Formula; Case; Functional; Remark; Result
amorphous phase of GeS₂; reaction Ge-S + HBr → Ge-Br + H-S of one molecule with one Ge-S bond, at one 2.21 Å bond picked for a low transition state, with the attacked Ge bonded to 4 S, and the leaving S to 2 Ge at an angle of 99° to the bond, before the molecule comes; r²SCAN+rVV10; a learned potential made the glass; "net atomic charge on the attacked Ge (Bader) 1.40 e; net Bader charge on the departing S -0.69 e"
amorphous phase of GeSe; reaction Ge-Se + CH3OH → Ge-OCH3 + H-Se of one molecule with one Ge-Se bond, at one 2.58 Å bond picked as typical, with the attacked Ge bonded to 2 Se and 1 Ge, and the leaving Se to 3 Ge at angles of 92° and 93° to the bond, with the molecule beside it, before it reacts; r²SCAN+rVV10; a learned potential made the glass; "net atomic charge on the attacked Ge (Bader) 0.57 e; net Bader charge on the departing Se -0.64 e; Bader charge of the molecule-derived O -1.20 e; Bader charge on the transferred H atom 0.60 e"